Computed values

Q: What does DD-RSH-CAM give for a hydrogen-on-sulfur substitution (HS) in zinc-blende CdS (F-43m) (remark: a charge may not be stable; this method missed its lab check)?
A: The transition level above valence band (0/-1) is 2.67 eV and the transition level below conduction band (0/-1) is 0.01 eV.

Task: estimate the DD-RSH-CAM result for a cobalt-on-titanium substitution (CoTi) in cubic SrTiO3 (remark: not converged with the cell's size; less sure for a partly filled d or f shell; this method missed its lab check).
Answer: transition level above valence band (-2/-3) 3.33 eV and transition level below conduction band (-2/-3) 0.94 eV

Task: estimate the DD-RSH-CAM result for a sodium-on-aluminum substitution (NaAl) in cubic In3AlAs4 (P-43m) (an ordered alloy) (remark: spin-orbit coupling matters here, and is left out; may be too deep; not converged with the cell's size; a charge may not be stable).
Answer: transition level above valence band (0/-1) 0.39 eV, transition level below conduction band (0/-1) 0.76 eV, transition level above valence band (-1/-2) 0.55 eV and transition level below conduction band (-1/-2) 0.60 eV

Task: estimate the DD-RSH-CAM result for As on F's site in alpha-AlF3 (R-3c) (remark: the host's gap may be too wide).
Answer: transition level above valence band (+4/+2) 6.72 eV, transition level below conduction band (+4/+2) 8.80 eV, transition level above valence band (+2/+1) 7.74 eV, transition level below conduction band (+2/+1) 7.78 eV, transition level above valence band (+1/0) 8.65 eV and transition level below conduction band (+1/0) 6.86 eV

Q: What does DD-RSH-CAM give for a magnesium-on-hafnium substitution (MgHf) in triclinic HfZrO4 (P-1) (an ordered alloy)?
A: The transition level above valence band (0/-2) is 2.04 eV and the transition level below conduction band (0/-2) is 4.47 eV.

Task: estimate the r2SCAN+rVV10 with spin–orbit coupling result for substitutional defect As_S in an unsupported 1T-HfS2 sheet one monolayer thick (remark: such values missed their lab check).
Answer: transition level above valence band (0/-1) 0.54 eV, transition level below conduction band (0/-1) 1.02 eV and transition level relative to the vacuum level (0/-1) -6.10 eV

Q: What does DD-RSH-CAM give for a carbon-on-germanium substitution (CGe) in tetragonal GeO2 (remark: the host's gap may be too wide)?
A: The transition level above valence band (+1/0) is 1.94 eV and the transition level below conduction band (+1/0) is 3.30 eV.

Q: What does r2SCAN with HSE06 band edges give for a ruthenium-on-hafnium substitution (RuHf) in hafnon (HfSiO4) (remark: less sure for a partly filled d or f shell; an unsure finite-size correction; the host's gap may be too narrow)?
A: The transition level above valence band (-2/-4) is 6.00 eV and the transition level below conduction band (-2/-4) is 1.25 eV.

Task: estimate the HISS result for the vacancy-germanium pair (VN–GeSi) in beta-Si3N4 (on the N site with 3 Si neighbours at a mean 1.73 Å, net spin 0 μB at charge +3 and 1 μB at charge +2) (remark: one charge is never the lowest (negative U); this method missed its lab check).
Answer: transition level above valence band (+3/+2) 1.08 eV and transition level below conduction band (+3/+2) 5.54 eV

Q: What does r2SCAN+rVV10 with HSE06 band edges give for a germanium-on-tellurium substitution (GeTe) in ZnTe (remark: spin-orbit coupling matters here, and is left out; may be too deep)?
A: The transition level above valence band (+1/0) is 0.26 eV and the transition level below conduction band (+1/0) is 2.06 eV.

Q: What does r2SCAN with HSE06 band edges give for interstitial carbon (C_i) in rutile MgF2 (P42/mnm) (remark: a lower state may be missing; the host's gap may be too narrow)?
A: The transition level above valence band (0/-1) is 7.09 eV and the transition level below conduction band (0/-1) is 2.38 eV.

Q: What does hybrid DFT (HSE06) give for a barium-on-hafnium substitution (BaHf) in baddeleyite-type HfO2 (net spin 1 μB at charge +1 and 0 μB at charge 0)?
A: The transition level above valence band (+1/0) is 0.73 eV and the transition level below conduction band (+1/0) is 4.99 eV.

Task: estimate the r2SCAN with HSE06 band edges result for Mn on Si's site in diamond cubic Si (Fd-3m) (remark: less sure for a partly filled d or f shell; this method missed its lab check).
Answer: transition level above valence band (+1/0) 0.30 eV, transition level below conduction band (+1/0) 0.84 eV, transition level above valence band (0/-1) 0.83 eV and transition level below conduction band (0/-1) 0.31 eV
As measured, Si (Fd-3m) has a defect level above the valence band of 0.34 eV (for Mn, donor, substitutional Mn), a defect level below the conduction band of 0.43 eV (for Mn, donor), a defect level below the conduction band of 0.43 eV (for Mn, acceptor, substitutional) and a defect level below the conduction band of 0.43 eV (for Mn, acceptor, 0/-, substitutional).

Task: estimate the DD-RSH-CAM result for interstitial tantalum (Ta_i) in YAG (Y3Al5O12) (remark: a lower state may be missing; spin-orbit coupling matters here, and is left out; less sure for a partly filled d or f shell; the host's gap may be too wide; this method missed its lab check).
Answer: transition level above valence band (+4/+3) 5.11 eV, transition level below conduction band (+4/+3) 2.98 eV, transition level above valence band (+3/+2) 5.70 eV, transition level below conduction band (+3/+2) 2.39 eV, transition level above valence band (+2/+1) 6.34 eV and transition level below conduction band (+2/+1) 1.75 eV

Task: estimate the DD-RSH-CAM result for a magnesium-on-boron substitution (MgB) in zinc-blende BAs (remark: may be too deep; this method missed its lab check).
Answer: transition level above valence band (0/-1) 0.51 eV and transition level below conduction band (0/-1) 1.29 eV

Q: What does dielectric-dependent range-separated hybrid r2SCAN give for a single Fe atom adsorbed on a suspended 2H-MoS2 monolayer (remark: a charge is only barely stable; such values missed their lab check)?
A: The transition level above valence band (0/-1) is 2.74 eV, the transition level below conduction band (0/-1) is 0.01 eV and the transition level relative to the vacuum level (0/-1) is -3.92 eV.

Task: estimate the hybrid DFT (HSE06) result for interstitial arsenic (As_i) in tetragonal perovskite BaTiO3 (remark: the perfect host is probably unstable at 0 K; a lower state may be missing; the host's gap is unsure; this method missed its lab check).
Answer: transition level above valence band (+3/-1) 3.00 eV and transition level below conduction band (+3/-1) 0.37 eV

Q: What does G0W0 from r2SCAN + r2SCAN relaxation energies give for interstitial palladium (Pd_i) in GaN (remark: a lower state may be missing; less sure for a partly filled d or f shell; the host's gap may be too narrow; not converged with the cell's size; not checked against measurements)?
A: The transition level above valence band (+1/0) is 1.24 eV.

Q: What does hybrid DFT (HSE06) give for Mo-site Ge in free-standing 2H-MoSe2 single layer (remark: such values missed their lab check)?
A: The transition level above valence band (-1/-2) is 1.85 eV, the transition level below conduction band (-1/-2) is 0.12 eV and the transition level relative to the vacuum level (-1/-2) is -3.87 eV.

Task: estimate the r2SCAN with HSE06 band edges result for a molybdenum-on-zirconium substitution (MoZr) in ferroelectric orthorhombic ZrO2 (remark: less sure for a partly filled d or f shell; the host's gap may be too narrow).
Answer: transition level above valence band (+2/+1) 2.48 eV, transition level below conduction band (+2/+1) 3.01 eV, transition level above valence band (+1/0) 2.73 eV, transition level below conduction band (+1/0) 2.77 eV, transition level above valence band (0/-1) 3.95 eV and transition level below conduction band (0/-1) 1.55 eV

Q: What does hybrid DFT (HSE06) give for a cobalt-on-silicon substitution (CoSi) in 4H-SiC (in its lowest form at each charge) (remark: the spin is unsure; not checked against measurements)?
A: The transition level above valence band (-1/-2) is 1.89 eV, the pressure coefficient of the transition level's height above the valence band (-1/-2) is 10 meV/GPa and the pressure coefficient of the transition level's depth below the conduction band (-1/-2) is -8 meV/GPa.

Task: estimate the hybrid DFT (HSE06) result for interstitial iron (Fe_i) in tungstenite (WS2) (P63/mmc) (remark: a lower state may be missing; less sure for a partly filled d or f shell; a charge may not be stable; this method missed its lab check).
Answer: transition level above valence band (+2/+1) 0.22 eV and transition level below conduction band (+2/+1) 1.37 eV

Q: What does G0W0 from r2SCAN + r2SCAN relaxation energies give for interstitial Ru in B-Nb2O5 (C2/c) (remark: a lower state may be missing; less sure for a partly filled d or f shell; a charge may not be stable; the host's gap is unsure; not converged with the cell's size; not checked against measurements)?
A: The transition level above valence band (+3/+2) is 2.04 eV.

Q: What does hybrid DFT (HSE06) give for the oxygen-magnesium pair (O_i–Mg_Zn) in monoclinic InGaZnO4 (P2/m) (with its cations ordered, in its lowest form at each charge) (remark: the pair may not be bound; not checked against measurements)?
A: The transition level above valence band (0/-2) is 2.68 eV, the pressure coefficient of the transition level's height above the valence band (0/-2) is -9 meV/GPa and the pressure coefficient of the transition level's depth below the conduction band (0/-2) is 32 meV/GPa.

Q: What does hybrid DFT (HSE06) give for a beryllium-on-aluminum substitution (BeAl) in monoclinic ScAl7N8 (Cm) (an ordered alloy, on the 2a site with 4 N neighbours at a mean 1.91 Å) (remark: the carriers may be the host's own; a charge may not be stable; the host's gap may be too narrow; not checked against measurements)?
A: The transition level above valence band (+1/0) is 0.55 eV and the transition level below conduction band (+1/0) is 4.82 eV.

Task: estimate the hybrid DFT (HSE06) result for interstitial hydrogen (H_i) in Ge (net spin 1 μB at charge 0 and 0 μB at charge -1, in a metastable form at charge 0) (remark: one charge is never the lowest (negative U)).
Answer: transition level above valence band (0/-1) 0.07 eV and transition level below conduction band (0/-1) 0.72 eV

Task: estimate the DD-RSH-CAM result for a zirconium-on-beryllium substitution (ZrBe) in bromellite (BeO) (remark: less sure for a partly filled d or f shell; the host's gap may be too wide).
Answer: transition level above valence band (+2/+1) 6.38 eV, transition level below conduction band (+2/+1) 5.30 eV, transition level above valence band (+1/0) 7.75 eV, transition level below conduction band (+1/0) 3.92 eV, transition level above valence band (-2/-4) 10.04 eV and transition level below conduction band (-2/-4) 1.63 eV

Q: What does DD-PBE0 on r2SCAN geometries give for a single Zn impurity atom in fluorosilicate glass (FSG) (SiOF) with 7% F (mean over cells' lowest sites) (remark: not checked against measurements; the glass is a bond-switching model)?
A: The transition level above valence band (+2/+1) is 5.35 eV and the transition level above valence band (+1/0) is 5.43 eV.

Q: What does hybrid DFT (HSE06) give for a phosphorus-on-nitrogen substitution (PN) in orthorhombic Si2CN4 (Aea2) (on the 8b site with 1 C neighbours at a mean 1.21 Å) (remark: a charge may not be stable; the host's gap may be too narrow)?
A: The transition level above valence band (+2/+1) is 1.04 eV, the transition level below conduction band (+2/+1) is 4.77 eV, the transition level above valence band (+1/0) is 1.19 eV and the transition level below conduction band (+1/0) is 4.62 eV.

Q: What does DD-r2SCAN give for a zirconium-on-aluminum substitution (ZrAl) in alpha-Al2O3 (in its lowest form at each charge) (remark: not checked against measurements)?
A: The transition level above valence band (0/-1) is 8.53 eV, the pressure coefficient of the transition level's height above the valence band (0/-1) is 16 meV/GPa and the pressure coefficient of the transition level's depth below the conduction band (0/-1) is 35 meV/GPa.

Task: estimate the HISS result for an aluminum-on-silicon substitution (AlSi) in sinoite (Si2N2O) (net spin 2 μB at charge +1 and 1 μB at charge 0) (remark: this method missed its lab check).
Answer: transition level above valence band (+1/0) 0.46 eV and transition level below conduction band (+1/0) 6.97 eV

Task: estimate the r2SCAN with HSE06 band edges result for a phosphorus-on-fluorine substitution (PF) in rhombohedral YOF (R-3m) (remark: an unsure finite-size correction; the host's gap may be too narrow).
Answer: transition level above valence band (+6/+4) 2.23 eV, transition level below conduction band (+6/+4) 4.41 eV, transition level above valence band (+4/+2) 3.15 eV and transition level below conduction band (+4/+2) 3.49 eV